DFT results

Task: estimate the r2SCAN + SOC result for n-type conduction in orthorhombic Sr2C3 (space group Fdd2, No. 43) (remark: The undoped crystal's own electrons and holes change the coefficient by 10 μV/K or more up to 10¹⁸ per cm³ at 900 K, and the second set's often at heavier doping and lower temperature too. Those values hang on the gap, and on giving electrons and holes the same relaxation time. r2SCAN usually makes a gap too narrow. HSE06 gives these bands a gap of 1.70 eV).
Answer: maximum power factor per unit relaxation time (PF/τ) at room temperature 17 ×10¹⁰ W/(m K² s), maximum power factor per unit relaxation time (PF/τ) at 600 K 33 ×10¹⁰ W/(m K² s) and maximum power factor per unit relaxation time (PF/τ) at 900 K 48 ×10¹⁰ W/(m K² s)